DFT results

According to r2SCAN, a neutral indium vacancy defect in tetragonal LiCuIn2Se4 (I-42m) (32-atom cell, chemical potentials of the pure elements) has a formation energy of 4.0 eV. According to BEEF-vdW, hexagonal Sr2AgPdNi8 (P-6m2) (remark: doubtful: it includes the strain energy of another functional's geometry) has a formation energy of 0.0 eV per atom. According to vdW-DF, Y4ZnSe3 (I4/mmm) has a density of states within about 0.4 eV of the Fermi level of 0.490 states/eV per atom. According to PBEsol, tetragonal SrCa2Au(110) surface (P4mm) (t_film = 8.0 Å) has a work function of 2.7 eV. At the r2SCAN+D3(BJ) level, monoclinic Sr2SI2 (C2/m) shows a shear modulus (Hill average) of 10.42 GPa, a Young's modulus (Hill average) of 26.43 GPa, a Poisson's ratio (Hill average) of 0.268, an elastic constant C11 of 44.51 GPa, an elastic constant C12 of 12.76 GPa and an elastic constant C13 of 9.41 GPa. At the HSE06 level, orthorhombic ZrNb2C3(010) surface (Immm) (t_film = 6.8 Å) shows a calculated band gap of 0.0 eV. According to r2SCAN, a neutral palladium vacancy defect (next to 12 Pd) in cubic CaPd7 (Fm-3m) (32-atom host supercell, Pd-rich regime) has a formation energy of 2.0 eV. According to LDA, orthorhombic MoPd2 (Cmcm) (remark: doubtful: it includes the strain energy of another functional's geometry) has a formation energy of -0.1 eV per atom. According to r2SCAN, hexagonal ZrPtZn (P-62m) has a volume of 17 Å³ per atom. According to PET-OMat-S (machine-learned potential), orthorhombic HfZrTiIn (Pmmm) has a volume of 21 Å³ per atom. According to PBEsol, tetragonal FeCo2Ni(110) surface (P4mm) (t_film = 7.0 Å) has a mean distance to the nearest neighbour of 2.400 Å, a distance between the film's outermost nuclei of 5.242 Å and a shortest distance between two atoms of 2.375 Å. At the r2SCAN+rVV10 level, monoclinic Hf3Ta2S2Se8 (Cm) shows a density of states within about 0.4 eV of the Fermi level of 0.282 states/eV per atom. According to r2SCAN, tetragonal Pt4Cu(110) surface (I4/m) (t_film = 8.6 Å) has a surface energy of 2.3 J/m². At the MS1 level, chlorine on the selenium site (next to 1 Pt and 2 Sn) in monoclinic Sn2PtSe6 (C2/m) (1 out of 18) shows a calculated widest gap near the Fermi level of 0.680 eV and a calculated gap between filled and empty levels of 0.000 eV. According to HSE06, monoclinic Ba7Sb4O(001) surface (C2/m) (t_film = 9.7 Å) has an electron affinity of 1.4 eV. According to PBEsol, platinum on the iron site (site 1 of 2) in orthorhombic Fe3O4 (Amm2) (1 out of 18) (remark: doubtful: it relaxed to a cell whose proportions differ from the given one's by over 8%) has a density of states within about 0.4 eV of the Fermi level of 0.578 states/eV per atom, a spin polarisation near the Fermi level of 1.46 %, a net spin moment of the cell of 4.326 μB and a largest spin moment on one atom of 3.586 μB. At the SevenNet-l3i5 (machine-learned potential) level, monoclinic La3NPSb (P2_1/m) shows a shear modulus (Hill average) of 25.89 GPa, a Young's modulus (Hill average) of 66.57 GPa, a Poisson's ratio (Hill average) of 0.285, a longitudinal speed of sound in a polycrystal of 4.056 km/s, a transverse speed of sound in a polycrystal of 2.223 km/s and an elastic Debye temperature of 235.3 K. At the LAK level, rhombohedral Co2NiAl5 (R-3m) shows a density of states within about 0.4 eV of the Fermi level of 0.508 states/eV per atom, a spin polarisation near the Fermi level of -42.14 % and a largest spin moment on one atom of 1.860 μB. According to r2SCAN, a neutral Pd vacancy (site 3 of 3) in RhPd3Ge4 (Pm) (32-atom cell) has a density of states within about 0.4 eV of the Fermi level of 0.276 states/eV per atom. At the Hartree-Fock level, orthorhombic NaAg3ZrSe2S2 (Cmm2) shows a volume of 34 Å³ per atom. According to HSE06, WC-type VN (P-6m2) has a density of states within about 0.4 eV of the Fermi level of 0.074 states/eV per atom, a shear modulus (Hill average) of 301.3 GPa, a Young's modulus (Hill average) of 717.0 GPa, an elastic constant C11 of 716.0 GPa, an elastic constant C12 of 229.8 GPa and an elastic constant C13 of 136.4 GPa. In experiments on VN (Fm-3m), the shear modulus is 159 GPa (isotropic average). In experiments on VN (cubic, Fm-3m), the Young's modulus is 380 GPa (298 K). At the PBEsol level, neutral interstitial calcium in tetragonal ordered Sr0.25Ca0.75Au (P4/mmm) (32-atom cell, chemical potentials of the pure elements) shows a formation energy of 2.5 eV. At the r2SCAN+D3(BJ) level, platinum on the aluminum site (site 4 of 7) in monoclinic MoAl4 (Cm) (1 out of 24) shows a density of states within about 0.4 eV of the Fermi level of 0.376 states/eV per atom. According to MACE-MPA-0 (machine-learned potential), a neutral oxygen vacancy defect in cubic Cu7BiO12 (Im-3) (40-atom cell, chemical potentials of the pure elements) has a formation energy of 0.8 eV. At the HISS level, the (001) surface of ZrPtSi2 (Cmcm) (9.8 Å film) (remark: doubtful: it includes the strain energy of another functional's geometry) shows a surface energy of 1.8 J/m². According to r2SCAN, chromium on the cobalt site in cubic MnCo2Ge (Fm-3m) (1 out of 16) (remark: doubtful: it includes the strain energy of another functional's geometry) has a substitution energy of 0.4 eV. At the r2SCAN level, Ga substituting for Co (site 2 of 2) in Ru7Co3 (P-6m2) (16.7% Ga) shows a lattice constant a of 2.687 Å, a lattice constant c of 20.74 Å, a mean distance from the doped site to its 12 nearest neighbours of 2.659 Å and a change in volume per atom of 1.204 %. According to r2SCAN, the (11-20) surface of Hf2AlN (R-3m) (4.7 Å film) has a density of states within about 0.2 eV of the Fermi level of 0.473 states/eV per atom. According to PBEsol, a neutral Pt-on-Y antisite in Y2PtPd5 (Pbam) (32-atom cell, from the pure elements) has a formation energy of 3.7 eV. At the r2SCAN level, the (001) surface of NaSO4 (P-1) (17.3 Å film) shows a surface energy of 0.3 J/m². According to r2SCAN, rhombohedral Sc4RuZnGa2(10-10) surface (R-3m) (t_film = 6.7 Å) has a density of states within about 0.2 eV of the Fermi level of 0.610 states/eV per atom. According to r2SCAN, a neutral magnesium vacancy defect in tetragonal ordered Mg0.25Cd0.5Zn0.25Se (P-42m) (cell size N_atoms = 32) (remark: doubtful: the moment doesn't fit the electron count, so bands are partly filled on this k-mesh) has a net spin moment of the cell of 0.889 μB and a largest spin moment on one atom of 0.111 μB.